Calculated properties

Within PET-OMat-S (machine-learned potential), ZrNb2Si2C5 [P3m1] (P3m1 order with 10% unlike pairs) is found to have a ΔHf of 0.0 eV atom⁻¹. Within MACE-MPA-0 (machine-learned potential), trigonal W₂Ru [No. 164] is found to have a ΔHf of 0.2 eV atom⁻¹. rhombohedral ZnSc₂SnO₆ [No. 146] was studied in PBEsol, where its ΔHf equals -2.6 eV atom⁻¹. Within SevenNet-l3i5 (machine-learned potential), monoclinic HfTiZr₂Pt₂Si₆ [No. 8] is found to have a ΔHf of -0.7 eV atom⁻¹.